Computed values

[r²SCAN+rVV10] trigonal Ge3Se2Te (P3m1), I atom occupying a Se lattice site (site 1 of 2), on 1 of 8 sublattice sites: unit-cell parameter a = 4.047 angstrom, c lattice constant = 10.68 angstrom, ⟨d⟩ from the doped site to its 3 NNs = 2.974 angstrom, ΔV_atom/V_atom = 3.391 %
[DFT (r2SCAN)] trigonal Mg4Au2Ag3 (P-3m1), Pd atom occupying an Ag lattice site (14-fold site), on 1 of 12 sublattice sites: unit-cell parameter a = 4.599 angstrom, c lattice constant = 8.648 angstrom, ⟨d⟩ from the doped site to its 14 NNs = 3.028 angstrom, ΔV_atom/V_atom = -0.754 %
[DFT (r2SCAN)] V4Cr3Ru (Pmmm): unit-cell parameter a = 2.916 angstrom, b-axis lattice constant = 4.155 angstrom, c lattice constant = 8.220 angstrom
[hybrid DFT (HSE06)] monoclinic SnGeSi2Se8 (C2): unit-cell parameter a = 8.536 angstrom, b-axis lattice constant = 9.484 angstrom, c lattice constant = 8.546 angstrom
[DFT (r2SCAN)] MoSi2-type Ti2Pd (I4/mmm), La substituting for Ti, 1 in 18: unit-cell parameter a = 3.148 angstrom, c lattice constant = 9.980 angstrom, ⟨d⟩ from the doped site to its 14 NNs = 3.065 angstrom, ΔV_atom/V_atom = 3.514 %
[DFT (PBEsol)] tetragonal Mn3Fe2Pd2Ni3 (P4mm), Zn atom occupying a Mn lattice site (site 2 of 3), with 16.7% zinc: unit-cell parameter a = 2.686 angstrom, c lattice constant = 17.04 angstrom, ⟨d⟩ from the doped site to its 12 NNs = 2.557 angstrom, ΔV_atom/V_atom = -0.437 %
[DFT (r2SCAN)] tetragonal Ba3SiO5 (I4/mcm), Nb atom occupying a Si lattice site, on 1 of 4 sublattice sites: unit-cell parameter a = 7.297 angstrom, c lattice constant = 11.59 angstrom, ⟨d⟩ from the doped site to its 4 NNs = 1.878 angstrom, ΔV_atom/V_atom = 2.768 %
[DFT (r2SCAN)] triclinic In7P6As (P1): unit-cell parameter a = 5.936 angstrom, b-axis lattice constant = 7.268 angstrom, c lattice constant = 9.382 angstrom